Calculations on Ga5NAs4 in R3m, #160 with GGA-PBEsol yield a calculated energy gap of 0.00 eV.
With optB86b-vdW, we obtain for VS2 in R-3m, #166 (constrained to the NbS2 lattice) a calculated energy gap of 0.00 eV.
Calculations on zircon-type LuVO4 in I41/amd (-1.2% uniaxial strain along [001]) with DD-r2SCANH yield a calculated energy gap of 5.50 eV. In experiments on unstrained LuVO4 (I41/amd), the band gap is 3.8 eV (single crystal).
Calculations on NaLi3Be2S4 in Cm, #8 (4 GPa) with HSE yield a calculated energy gap of 5.13 eV.
With HSE, we obtain for TlTaF6 in Fm-3m, #225 a calculated energy gap of 6.24 eV.
Calculations on ZrRh3B in Pm-3m, #221 with HSE12s yield a calculated energy gap of 0.00 eV.
With r²SCAN, we obtain for Zr2O in Pnnm, #58 a calculated energy gap of 0.00 eV.
With HSE06+D3(BJ), we obtain for Hf2PtS6 in P-3m1, #164 a calculated energy gap of 1.15 eV.